First-principles data

Crystal, System, Method, Remark, Result
"HfSi₂/Si (001) Schottky contact, with Zn segregation", -, r²SCAN with HSE06 band edges, this method failed its lab check, ΦBn 0.48 eV; ΦBp 0.64 eV
hexagonal GaN (101̄0)/zircon GdVO₄ (110) heterointerface, -, r²SCAN+rVV10 with HSE06 band edges, 4f levels left out, VBO (GaN relative to GdVO₄) 1.41 eV; CBO (GaN relative to GdVO₄) 0.15 eV
C impurity on the Si site at the Al(001)/Si(001) interface, incorporated dose: 1.69x10^14 at/cm2, r2SCAN, an idealized interface; this method failed its lab check, change in n-type Schottky barrier height (doped − undoped) 0.01 eV
Ga in place of Si at the interface of NiSi(001) on Si(001), 1.12×10¹⁴ per cm², r2SCAN, an idealized interface; this method failed its lab check, Schottky barrier height for electrons 0.62 eV; p-type Schottky barrier height 0.16 eV
P4/mbm Hf3Si2(111) on P4/nmm AgLaOS(103), -, r²SCAN+rVV10, this method failed a lab check: work of separation, ideal work of separation (W_sep) 2.49 J m⁻²
interface between a-Be₀.₈Al₀.₂O₁.₁ and GaN, -, r²SCAN with hybrid band edges, a learned potential made the glass, VBO (barrier for holes from GaN into Be₀.₈Al₀.₂O₁.₁) 1.823 eV
hexagonal Nb₂AlC (0001) covered by rhombohedral Bi₃Se₄ (0001), -, r²SCAN+rVV10, -, ideal work of separation (W_sep) 1.97 J m⁻²; shortest distance across the interface 2.36 Å; contact potential difference 0.25 eV
Te impurity on the Ge site at the Al(001)/Ge(001) interface, incorporated dose: 1.55x10^14 at/cm2, HSE06, a lone dopant may differ; an idealized interface; the same calculation in r2SCAN failed its lab check, change in n-type Schottky barrier height (doped − undoped) -0.03 eV
Ir (111) on a corundum-type Al₂O₃ (0001) substrate, -, r²SCAN+rVV10, this method failed a lab check: a work of adhesion's change between two substrates, separation work 1.11 J m⁻²; adhesion work (no more than twice the surface energy of the metal) 1.11 J m⁻²; θc 128 °
R-3c AlF3(10-14) on I-42d ZnSnAs2(110), -, r²SCAN+rVV10 with HSE06 band edges, -, VBO (AlF₃ relative to ZnSnAs₂) -7.22 eV; CBO (AlF₃ relative to ZnSnAs₂) 2.88 eV
orthorhombic Sr₂Ge (100) covered by tetragonal CuAlS₂ (103), -, r²SCAN+rVV10, -, ideal work of separation (W_sep) 1.47 J m⁻²; shortest distance across the interface 2.27 Å; interface dipole potential 3.00 eV
orthorhombic perovskite GdGaO₃ (110) covered by trigonal Ti₃O (101̄0), -, r²SCAN+rVV10, -, shortest distance across the interface 1.89 Å; interface dipole potential -0.47 eV